First-principles data

Task: estimate the r2SCAN result for Ru self-diffusion along the Σ13 (31-40)[0001] symmetric tilt grain boundary in hcp Ru (remark: this method missed its lab check).
Answer: Evf of Ru 1.42 eV and Ru self-interstitial formation energy 2.00 eV